Simulation summary

When SOBr2 [P21/m] is calculated with r2SCAN+D3(BJ)-ATM, the E_f is -0.60 eV atom⁻¹.

When B7AlN8 [P3m1] is calculated with r²SCAN, the minimum optical phonon frequency ω_min at the Γ point (imaginary modes negative) is 134.5 cm^-1, the Tr(κL)/3 at 300 K is 246.7 W/(m K), the κL perpendicular to c at 300 K is 314.4 W/(m K), the κL along the c axis at 300 K is 111.2 W/(m K) and the κl,avg (300 K, no isotope scattering) is 328.9 W/(m K).

When MgAlNS [#123] is calculated with GGA-PBEsol (remark: without LO-TO splitting), the highest phonon wavenumber at q = 0 (without LO–TO splitting) is 519 cm^-1.

When Sc2Al3N5 [Imm2] is calculated with TPSSh, the theoretical electronic band gap is 3.44 eV.